Simulation summary

NaFeCl₅ (C2/c, No. 15) was studied in HSE06, where its computed band gap E_g equals 1.09 eV.
Ta₅MnFe₄ (P4/mmm, No. 123) was studied in r2SCAN, where its DOS at the Fermi level equals 0.57 per eV per atom.
Within r²SCAN+rVV10 shifted to the HSE06 gap, C₁₀H₁₀Cl₂N₂ (C2/c, No. 15) is found to have a refractive index at 589 nm nearly normal to the ab plane of 1.67, a refractive index at 589 nm in a direction 5° from the a axis of 2.05 and an index of refraction along b at a wavelength of 589 nm of 2.12.
Y3Mg4Pd4 (Immm) was studied in r2SCAN, where its ρλ along the worst axis equals 23.0 ×10⁻¹⁶ Ω m².
Within r2SCAN, Sc₃Cu₂Au (P4/mmm, No. 123) is found to have an E_form of -0.47 eV atom⁻¹.
Within r2SCAN, Ag₅ZnAl (Cmcm, No. 63) is found to have a shortest Ag–Zn distance of 2.52 angstrom and a shortest Ag–Al distance of 2.66 angstrom.
Sr₂MgAg₃Sb₄ (P4̄m2, No. 115) was studied in r²SCAN+rVV10, where its shortest Ag–Sb distance equals 2.68 angstrom, its shortest Mg–Sb distance equals 2.88 angstrom and its shortest Sr–Ag distance equals 3.56 angstrom.
Tl₃Y(BO₃)₂ (P3̄m1, No. 164) was studied in r²SCAN shifted to the HSE06 gap, where its n(0) equals 2.17, its high-frequency dielectric constant ε_∞ equals 4.73, its refractive index n (λ = 589 nm) equals 2.29, its birefringence in the long-wavelength limit equals 0.178, its optical birefringence at 589 nm equals 0.224 and its reciprocal dispersive power equals 13.